Computed values

Q: What does r2SCAN+rVV10 give for a Bi adatom on Pt(100)?
A: The d(ad–Pt), shortest, most stable site is 2.72 Å, the adsorption height at the most stable site, measured from the clean surface's topmost atom is 1.90 Å, the net atomic charge from Bader analysis at the most stable site is 0.77 e and the magnitude of the adatom's Hirshfeld magnetic moment (spin only) at the lowest-energy site is 0.00 μB.